Compound & System & Theory & Magnetisation integrated within the O's atomic spheres at t = 4.53 fs [μ_B] & Magnetisation integrated within the O's atomic spheres at t = 9.65 fs [μ_B] & Magnetisation integrated within the O's atomic spheres at t = 14.75 fs [μ_B] & Magnetisation integrated within the O's atomic spheres at t = 22.11 fs [μ_B] & Magnetisation integrated within the O's atomic spheres at t = 30.63 fs [μ_B] & Magnetisation integrated within the O's atomic spheres at t = 42.92 fs [μ_B] \\
\hline
2×1 reconstructed Si0.5Ge0.5(100) surface, each dimer atom bearing one H, with O added at a density of 3.3 per square nanometre & recoil ejection of O from the surface, kick along the outward normal to the O atom, which has 2 O-Si bonds to the surface and lies 1.36 Å below the highest atom, 1.22 nm² cell at 0 K, one trajectory after a recoil of 12.35 eV & r2SCAN molecular dynamics & 0.00 & 0.00 & 0.50 & 0.99 & 1.04 & 1.21 \\